## orthorhombic SnCu₂Te₃ (Imm2), (010) facet, 6.4 Å slab
WC results
surface energy per unit area: 0.4 J m⁻²

## monoclinic IrSbP (P2₁/c), (001) facet, 11.5 Å slab
PET-OMat-S (machine-learned potential) results
surface energy per unit area: 1.2 J m⁻²